gaseous B(OiPr), name: isopropoxoboron by B2GP-PLYP-D3(BJ)//ωB97X-D3(BJ) (remark: not checked against measurements) => vertical ionisation energy (VIE) 8.78 eV, adiabatic ionization energy (AIE) 8.41 eV